DFT results

| Compound | Symmetry | Case | Functional | Result |
|---|---|---|---|---|
| Sn2VO3(BO3) | P21/c | - | r²SCAN+rVV10 | formation energy per atom -2.10 eV per atom |
| monoclinic RuRhInSb4 | P21/c | - | r2SCAN | volume per atom 23.7 Å^3/atom |
| MnAlSi | Pnma | (103) surface, no spin | r2SCAN | surface formation energy 2.28 J/m² |
| ZrTa5C2 | Pm | - | r2SCAN | formation energy per atom -0.49 eV per atom |
| wurtzite MnO | - | (10-10) slab | r2SCAN | ionization energy 3.74 eV |
| monoclinic Ni2Ir2S5 | Cm | - | r²SCAN+rVV10 | formation energy per atom -0.50 eV per atom |
| monoclinic Co2FeRuS5 | C2/m | - | r²SCAN+rVV10 | density 4.85 g/cm³; formation energy with respect to competing phases 290 meV/atom; atomization energy per atom 4.41 eV per atom; electronic density of states at the Fermi level N(EF) 0.38 per eV per atom |
| CaZn2O3 | R-3m | - | r2SCAN | density 5.51 g/cm³; formation energy with respect to competing phases 211 meV/atom; atomization energy per atom 4.21 eV per atom |